{"compound": "α-cristobalite SiO2(101) with 4.9 single silanols per nm²", "system": "band of the Mo-N stretch of N bonded to two C and Mo (one mode per cell) at the reacting site after the step O-H* + Mo(NtBu)2(NMe2)2 → O-Mo(NtBu)2(NMe2)* + HNMe2, 1.6 nm² cell", "method": "r2SCAN+rVV10", "remark": "not checked against measurements; the product may have lower forms", "IR intensity per cell from the dynamic dipole normal to the surface [km/mol]": 1.8}